{"compound": "Lu2NBr3", "space_group": "C2/m", "method": "r²SCAN+rVV10", "hole DOS mass mdh [m₀]": 8.0, "effective valence band density of states (300 K) [cm⁻³]": 5.7e+20, "energy spacing of the two uppermost valence bands [eV]": 0.37}
{"compound": "orthorhombic F1 Ge1 N1", "space_group": "Cmc2_1, #36", "method": "r²SCAN+rVV10", "hole DOS mass mdh [m₀]": 2.6, "effective valence band density of states (300 K) [cm⁻³]": 1.1e+20, "energy spacing of the two uppermost valence bands [eV]": 1.41}
{"compound": "monoclinic Br4 I1 Na1", "space_group": "C2/c, #15", "method": "r²SCAN+rVV10", "hole DOS mass mdh [m₀]": 11, "effective valence band density of states (300 K) [cm⁻³]": 9.8e+20, "energy spacing of the two uppermost valence bands [eV]": 0.00}
{"compound": "monoclinic PbTiO3 (lead titanium oxide)", "space_group": "P2_1/m, #11", "method": "r²SCAN+rVV10", "hole DOS mass mdh [m₀]": 2.2, "effective valence band density of states (300 K) [cm⁻³]": 8e+19, "energy spacing of the two uppermost valence bands [eV]": 0.00}